Calculated properties

crystal & case & functional & remark & adsorption energy (negative values indicate binding) [eV] \\
\hline
H2O adsorbed on Ir(111) precovered with 2.5 Me-amd per nm² & 1.61 nm² cell, Me-amd: N,N'-dimethylacetamidinate & RPBE//rev-vdW-DF2 & the same calculation in rev-vdW-DF2 missed its lab check on clean surfaces & -0.38 \\